Computed values

Calculations on Li2NiSn2 in I41/amd with r2SCAN meta-GGA yield a volumetric mass density of 5.73 g/cm³, an E_hull (compound itself excluded from the hull) of -2 meV per atom, an E_coh of 3.20 eV atom⁻¹ and a total DOS at the Fermi energy of 0.38 per eV per atom.
With derived from HSE06, and from the Bethe-Salpeter equation (on r2SCAN's bands, from G0W0's gap), with any spin-orbit correction, we obtain for Y₂GeO₅ (yttrium oxyorthogermanate) in C2/c a lowest bright exciton energy (incl. any SOC shift) of 6.15 eV.
Calculations on Ba2 N8 Si5 in Pmn2₁ with an optimally tuned hybrid (PBE-based, with a spin-orbit correction) yield a calculated energy difference ΔE_g between the smallest direct and fundamental band gaps using the optimally tuned (OT) hybrid of 0.00 eV.
With rev-vdW-DF2, we obtain for Cs4 Nb1 O4 in I-4 a calculated energy gap of 0.00 eV.
With r2SCAN meta-GGA, we obtain for the Cl5 Cs2 Ir1 O1(100) surface in I4mm a specific surface energy of 0.13 J m-2.
Calculations on Be2GeSiP4 in I-4 with ensemble Monte Carlo (on r2SCAN's valleys corrected by HSE06) yield an electron drift velocity at 100 kV/cm of 1.15 10⁷ cm/s.
With r2SCAN+rVV10, we obtain for Te4 Ti1 in P4/mcc a magnetic moment of 0.00 μB/atom.
Calculations on V4O7F5 in P1 with HSE06 hybrid DFT (remark: without scattering by spins) yield a κ_L along a at room temperature (HSE06, BTE) of 2.90 W/(m·K), a BTE-calculated LTC along the b axis at room temperature using HSE06 of 3.00 W/(m·K), a lattice thermal conductivity along the c axis at room temperature (BTE, HSE06) of 2.38 W/(m·K), a Tr(κ_L)/3 of the isotope-pure crystal at room temperature from the phonon Boltzmann equation with HSE06 of 2.76 W/(m·K) and a κ_L along the highest-κ_L direction (BTE, HSE06, 300 K) of 3.19 W/(m·K).
With HSEsol, we obtain for Be1 Te2 Zn1 in I-42d (remark: without LO-TO splitting) a highest phonon wavenumber at q = 0 (without LO–TO splitting) of 487 1/cm.
With r2SCAN meta-GGA, we obtain for Bi1 O4 Ti1 in P-1 an E_f of -2.19 eV atom⁻¹.
With ensemble Monte Carlo (on r2SCAN's valleys corrected by HSE06), we obtain for Ag2 Ge1 Mg1 S4 in I-42m an electron peak velocity v_peak of 1.50 10⁷ cm/s, a mean electron velocity over the first 50 nm of travel (E = 100 kV/cm) of 1.74 10⁷ cm/s and an electron drift velocity at 100 kV/cm of 1.45 10⁷ cm/s.
With r2SCAN+rVV10, we obtain for the Mg1 O4 Ti2(130) surface in Cmcm a work function of 1.99 eV.
With Boltzmann equation in r2SCAN+U, we obtain for Ni4 O5 Zn1 in C2/m (remark: without scattering by spins) a lattice thermal conductivity anisotropy κ_max/κ_min at room temperature (r2SCAN+U, BTE) of 1.50, a lattice thermal conductivity along the least conductive direction at room temperature (BTE, r2SCAN+U) of 15.21 W/(m·K) and a Tr(κ_ph)/3 at room temperature from the phonon Boltzmann equation at the r2SCAN+U level of 19.30 W/(m·K).
Calculations on Ca2ZnSi3 in Fmmm with r2SCAN meta-GGA yield an rms Fermi velocity of 5.68 10⁵ m/s, an a-axis plasma frequency of 4.31 eV, a plasma frequency ω_p along b of 2.36 eV and a plasma frequency along the c axis of 3.91 eV.
With r2SCAN with the coupling to phonons, we obtain for Zr3GaN in Cmcm a γ (r2SCAN, with SOC correction if any) of 8.53 mJ/(mol K²).
With HSE06 hybrid DFT, we obtain for Dy2 S2 Te1 in Immm an E_f of -2.10 eV atom⁻¹.